Ru(0001) surface covered by disordered RuO2 with 3.8 OH/nm² (Ru native-oxide model), reaction Mo(NtBu)2(NMe2)2 → C12H29MoN4* + H* (by C-H scission; Mo(NtBu)2(NMe2)2 = bis(tert-butylimido)bis(dimethylamido)molybdenum), A = 1.57 nm² per cell
functional: r²SCAN+rVV10
remark: this method missed its lab check on barriers; one patch of a glass that a learned potential made
transition-state level, with the zero of energy at the separated reactants: -2.42 eV

pristine Cu(111), reaction Ru(EtCp)2 → Ru(EtCp)* + EtCp* (Ru(EtCp)2 = bis(ethylcyclopentadienyl)ruthenium) at a full inhibitor layer of butyltrihydroxysilane (bound by Si(nBu)(OH)3 → SiC4H11O3* + ½ H2; 5.4 per nm²), supercell area 1.48 nm², p_gas = 10 Pa
functional: transition-state theory on optB88-vdW//r²SCAN+rVV10
remark: not checked against measurements; a surface atom is drawn up, over an unknown barrier; from a constrained structure, not a true saddle; the final products' energy is unknown; the reference layer relaxed to a lower form; with estimated vibrations
log10 of the net rate per site in s⁻¹ at 150 °C, ignoring competing reactions: -43.1
log10 of the net rate per site in s⁻¹ at 250 °C, ignoring competing reactions: -35.0
log10 of the net rate per site in s⁻¹ at 350 °C, ignoring competing reactions: -29.4